First-principles data

aqueous-phase reaction between Si(OH)(CH₃)(OSiH₃)₂ and NH₂OH forming CH₄ and Si(OH)(ONH₂)(OSiH₃)₂, pure water as a continuum only, non-dissociated solutes at 1 mol/L / PBE0-D3(BJ)/SMD//B3LYP-D4 (remark: checked against only a few measurements) / Gibbs energy of reaction at 25 °C: -76.0 kJ/mol
aqueous-phase reaction between HOCl and SiH(OH)(GeH₃)₂ forming HCl and SiH(OH)(GeH₃)(OGeH₃), pure water as a continuum only, non-dissociated solutes at 1 mol/L / DLPNO-CCSD(T)/CBS//B3LYP-D4 plus ωB97M-V/SMD solvation (remark: checked against only a few measurements) / Gibbs energy of reaction at 25 °C: -371.2 kJ/mol
reaction between H₃PO₄ and Ti(OH)₃(OTiF₂(OH)) forming TiF₂(OH)(OP(O)(OH)₂) and Ti(OH)₄ in aqueous solution, pure water as a continuum only, non-dissociated solutes at 1 mol/L / ωB97M-V/C-PCM//B3LYP-D4 (remark: checked against only a few measurements) / Gibbs energy of reaction at 25 °C: 18.7 kJ/mol
aqueous-phase reaction between SiF₃(SiH₂CH₃) and HF forming SiH₃(CH₃) and SiF₄, pure water as a continuum only, non-dissociated solutes at 1 mol/L / ωB97M-V/SMD//B3LYP-D4 (remark: checked against only a few measurements; the continuum hydrates HF too weakly) / Gibbs energy of reaction at 25 °C: -129.9 kJ/mol / electronic energy of reaction: -122.5 kJ/mol
aqueous reaction Si(OH)2(NHSiH3)(OP(O)(OH)2) + H2O2 → SiH3(NH2) + Si(OH)2(OOH)(OP(O)(OH)2), pure water as a continuum only, non-dissociated solutes at 1 mol/L / ωB97M-V/SMD//B3LYP-D4 (remark: checked against only a few measurements) / Gibbs energy of reaction at 25 °C: -10.5 kJ/mol / electronic energy of reaction: -6.1 kJ/mol
aqueous-phase reaction between H₂O and Hf(OH)₃(NHHfF₃) forming Hf(OH)₃(NH₂) and HfF₃(OH), pure water as a continuum only, non-dissociated solutes at 1 mol/L / ωB97M-V/SMD//B3LYP-D4 (remark: checked against only a few measurements) / Gibbs energy of reaction at 25 °C: -58.1 kJ/mol / electronic energy of reaction: -32.0 kJ/mol
aqueous-phase reaction between HF and Ti(OH)₃(OSiF₃) forming SiF₄ and Ti(OH)₄, pure water as a continuum only, non-dissociated solutes at 1 mol/L / PBE0-D3(BJ)/SMD//B3LYP-D4 (remark: checked against only a few measurements; the continuum hydrates HF too weakly) / Gibbs energy of reaction at 25 °C: 6.8 kJ/mol
the aqueous reaction HF + Zn(OH)(SH)(H2O)2 → H2S + ZnF(OH)(H2O)2, undissociated molecules at 1 mol/L in pure water, no explicit solvent / DLPNO-CCSD(T)/CBS//B3LYP-D4 plus ωB97M-V/SMD solvation (remark: checked against only a few measurements; the continuum hydrates HF too weakly) / Gibbs energy of reaction at 25 °C: -2.3 kJ/mol
aqueous reaction H3PO4 + Zn(OH)(SH)(H2O)2 → Zn(OH)(OP(O)(OH)2)(H2O)2 + H2S, pure water as a continuum only, non-dissociated solutes at 1 mol/L / ωB97M-V/SMD//B3LYP-D4 (remark: checked against only a few measurements) / Gibbs energy of reaction at 25 °C: -22.7 kJ/mol / electronic energy of reaction: -35.9 kJ/mol
the aqueous reaction SiH(CH3)3 + H2O2 → Si(OH)(CH3)3 + H2O, undissociated molecules at 1 mol/L in pure water, no explicit solvent / r2SCAN-D4/SMD//B3LYP-D4 (remark: checked against only a few measurements) / Gibbs energy of reaction at 25 °C: -431.8 kJ/mol
aqueous-phase reaction between CH₃C(O)OOH and SiH₂(OH)₂ forming CH₃COOH and SiH(OH)₃, pure water as a continuum only, non-dissociated solutes at 1 mol/L / r2SCAN-D4/SMD//B3LYP-D4 (remark: checked against only a few measurements) / Gibbs energy of reaction at 25 °C: -440.2 kJ/mol
reaction in water with HCl and Mo(O)₂(OH)(NHMo(O)₂(OH)) as reactants and Mo(O)₂(OH)(NH₂) and Mo(O)₂Cl(OH) as products, pure water as a continuum only, non-dissociated solutes at 1 mol/L / PBE0-D3(BJ)/SMD//B3LYP-D4 (remark: checked against only a few measurements) / Gibbs energy of reaction at 25 °C: -78.9 kJ/mol
formation of SiH₃(NHCH₃) and SiF(OH)₃ from Si(OH)₃(N(CH₃)(SiH₃)) and HF in aqueous solution, pure water as a continuum only, non-dissociated solutes at 1 mol/L / ωB97M-V/SMD//B3LYP-D4 (remark: checked against only a few measurements; the continuum hydrates HF too weakly) / Gibbs energy of reaction at 25 °C: -78.5 kJ/mol / electronic energy of reaction: -68.4 kJ/mol
aqueous-phase reaction between S(O)₂(OH)(OOH) and Si(GeH₃)₄ forming H₂SO₄ and Si(GeH₃)₃(OGeH₃), pure water as a continuum only, non-dissociated solutes at 1 mol/L / ωB97M-V/SMD//B3LYP-D4 (remark: checked against only a few measurements) / Gibbs energy of reaction at 25 °C: -421.4 kJ/mol / electronic energy of reaction: -422.5 kJ/mol
the aqueous reaction HOCl + SiH2(OH)(GeH3) → HCl + SiH2(OH)(OGeH3), undissociated molecules at 1 mol/L in pure water, no explicit solvent / PBE0-D3(BJ)/SMD//B3LYP-D4 (remark: checked against only a few measurements) / Gibbs energy of reaction at 25 °C: -356.3 kJ/mol
aqueous-phase reaction between HCl and Hf(OH)₃(NHHfF₃) forming HfF₃Cl and Hf(OH)₃(NH₂), pure water as a continuum only, non-dissociated solutes at 1 mol/L / ωB97M-V/SMD//B3LYP-D4 (remark: checked against only a few measurements) / Gibbs energy of reaction at 25 °C: -71.5 kJ/mol / electronic energy of reaction: -66.7 kJ/mol
aqueous-phase reaction between NH₂OH and SiH₂(OH)(SiH₃) forming SiH₂(OH)(ONH₂) and SiH₄, pure water as a continuum only, non-dissociated solutes at 1 mol/L / PBE0-D3(BJ)/SMD//B3LYP-D4 (remark: checked against only a few measurements) / Gibbs energy of reaction at 25 °C: -86.2 kJ/mol
the aqueous reaction SiF3(NHSiF3) + H3PO4 → SiF3(NH2) + SiF3(OP(O)(OH)2), undissociated molecules at 1 mol/L in pure water, no explicit solvent / ωB97M-V/SMD//B3LYP-D4 (remark: checked against only a few measurements) / Gibbs energy of reaction at 25 °C: -27.8 kJ/mol / electronic energy of reaction: -24.1 kJ/mol
aqueous-phase reaction between Br₂ and GeH₂(SiH₃)₂ forming SiH₃Br and GeH₂Br(SiH₃), pure water as a continuum only, non-dissociated solutes at 1 mol/L / r2SCAN-D4/SMD//B3LYP-D4 (remark: checked against only a few measurements) / Gibbs energy of reaction at 25 °C: -250.1 kJ/mol
aqueous-phase reaction between HF and SiF₃(SiH₂F) forming SiH₃F and SiF₄, pure water as a continuum only, non-dissociated solutes at 1 mol/L / r2SCAN-D4/SMD//B3LYP-D4 (remark: checked against only a few measurements; the continuum hydrates HF too weakly) / Gibbs energy of reaction at 25 °C: -148.9 kJ/mol
reaction in water with H₂O and Ti(OH)₃(OTiF₂(OH)) as reactants and TiF₂(OH)₂ and Ti(OH)₄ as products, pure water as a continuum only, non-dissociated solutes at 1 mol/L / LC-ωPBE-D3(BJ)/SMD//B3LYP-D4 (remark: checked against only a few measurements) / Gibbs energy of reaction at 25 °C: 11.8 kJ/mol
aqueous reaction H3PO4 + Ga(OH)2(NHGaCl2(H2O))(H2O) → P(O)(OH)2(OGaCl2(H2O)) + Ga(OH)2(NH2)(H2O), pure water as a continuum only, non-dissociated solutes at 1 mol/L / LC-ωPBE-D3(BJ)/SMD//B3LYP-D4 (remark: checked against only a few measurements) / Gibbs energy of reaction at 25 °C: -29.7 kJ/mol
aqueous reaction B(NH2)2(NHB(NH2)2) + H3PO4 → B(NH2)3 + P(O)(OH)2(OB(NH2)2), pure water as a continuum only, non-dissociated solutes at 1 mol/L / ωB97M-V/SMD//B3LYP-D4 (remark: checked against only a few measurements) / Gibbs energy of reaction at 25 °C: -47.7 kJ/mol / electronic energy of reaction: -48.8 kJ/mol
aqueous-phase reaction between CH₃C(O)OOH and SiH₂(OH)(GeH₃) forming CH₃COOH and SiH(OH)₂(GeH₃), pure water as a continuum only, non-dissociated solutes at 1 mol/L / ωB97M-V/SMD//B3LYP-D4 (remark: checked against only a few measurements) / Gibbs energy of reaction at 25 °C: -441.1 kJ/mol / electronic energy of reaction: -450.4 kJ/mol
reaction in water with H₂O₂ and W(O)₂(OH)(NHW(O)₂(OH)) as reactants and W(O)₂(OH)(NH₂) and W(O)₂(OH)(OOH) as products, pure water as a continuum only, non-dissociated solutes at 1 mol/L / r2SCAN-D4/SMD//B3LYP-D4 (remark: checked against only a few measurements) / Gibbs energy of reaction at 25 °C: -47.6 kJ/mol
reaction in water with HF and Si(OH)₃(OSc(OH)₂(H₂O)) as reactants and Si(OH)₄ and ScF(OH)₂(H₂O) as products, pure water as a continuum only, non-dissociated solutes at 1 mol/L / PBE0-D3(BJ)/SMD//B3LYP-D4 (remark: checked against only a few measurements; the continuum hydrates HF too weakly) / Gibbs energy of reaction at 25 °C: -45.4 kJ/mol
aqueous-phase reaction between S(O)₂(OH)(OOH) and SiH(SiH₃)(OSiH₃)₂ forming H₂SO₄ and Si(OH)(SiH₃)(OSiH₃)₂, pure water as a continuum only, non-dissociated solutes at 1 mol/L / ωB97M-V/SMD//B3LYP-D4 (remark: checked against only a few measurements) / Gibbs energy of reaction at 25 °C: -471.4 kJ/mol / electronic energy of reaction: -479.8 kJ/mol